{"compound": "O vacancy near the HfO2/SiO2/Si0.75Ge0.25(001) interface (Si0.75Ge0.25 strained to Si)", "system": "0.7 Å into the amorphous SiO2 from interface 1, the upper (001) face of Si0.75Ge0.25 against SiO2, total charge 0, reaction: Si-Si + H2 → Si-H + H-Si", "method": "HISS", "remark": "one path at one site in one model; not checked against measurements", "saddle-point energy relative to the neutral site and H2 at infinite separation [eV]": 1.77, "final-state energy relative to the isolated neutral site and gas-phase H2 [eV]": -0.90}
{"compound": "oxygen vacancy near the a-HfO2/a-InGa3Zn2O8 interface", "system": "0.2 Å into the amorphous HfO2 from interface 1, total charge 0, reaction: the O vacancy + H2 → 2 H on its cations", "method": "r²SCAN", "remark": "one path at one site in one model; not checked against measurements", "saddle-point energy relative to the neutral site and H2 at infinite separation [eV]": 1.26}
{"compound": "regular Zn-O bond near the a-HfO2/a-InGaZnO4 interface", "system": "0.4 Å into the amorphous HfO2 from interface 1, total charge 0, reaction: Zn-O + H2 → Zn-H + H-O", "method": "r²SCAN+rVV10", "remark": "one path at one site in one model; not checked against measurements", "saddle-point energy relative to the neutral site and H2 at infinite separation [eV]": 2.09}
{"compound": "an O vacancy near the interface of amorphous HfO2 on amorphous SiO2", "system": "2.7 Å into the amorphous HfO2 from interface 1, total charge 0, reaction: the O vacancy + H2 → 2 H on its cations", "method": "HSE", "remark": "one path at one site in one model; an end point may not be fully relaxed; more than one step, with one saddle converged; not checked against measurements", "saddle-point energy relative to the neutral site and H2 at infinite separation [eV]": 1.63}
{"compound": "regular Ga-O bond near the a-Al2O3/a-InGa3Zn2O8 interface", "system": "1.3 Å into the amorphous Al2O3 from interface 1, total charge 0, reaction: among the atoms of Ga-O + H2, a step that breaks H-H and forms O-H and Al-H", "method": "RPBE", "remark": "one path at one site in one model; a more direct path may be much lower; a higher saddle may be missing; not checked against measurements", "saddle-point energy relative to the neutral site and H2 at infinite separation [eV]": 2.97}
{"compound": "an O vacancy near the interface of amorphous HfO2 on amorphous InGaZn4O7", "system": "0.9 Å into the amorphous InGaZn4O7 from interface 2, total charge 0, reaction: the O vacancy + H2 → 2 H on its cations", "method": "RPBE", "remark": "one path at one site in one model; more than one step, with one saddle converged; not checked against measurements", "saddle-point energy relative to the neutral site and H2 at infinite separation [eV]": 1.60}
{"compound": "an O vacancy near the interface of amorphous HfO2 on amorphous In2O3", "system": "0.3 Å into the amorphous In2O3 from interface 2, total charge 0, reaction: the O vacancy + H2 → 2 H on its cations", "method": "r²SCAN", "remark": "one path at one site in one model; an end point may not be fully relaxed; not checked against measurements", "saddle-point energy relative to the neutral site and H2 at infinite separation [eV]": 0.98, "final-state energy relative to the isolated neutral site and gas-phase H2 [eV]": 0.20}
{"compound": "defect-free In-O bonding site near the interface of an a-SiO2 film on a-InGaZnO4 (model 2)", "system": "0.4 Å into the amorphous SiO2 from interface 1, total charge 0, reaction: among the atoms of In-O + H2, a step that breaks H-H and forms In-H and O-H", "method": "r²SCAN", "remark": "one path at one site in one model; a more direct path may be much lower; not checked against measurements", "saddle-point energy relative to the neutral site and H2 at infinite separation [eV]": 1.69}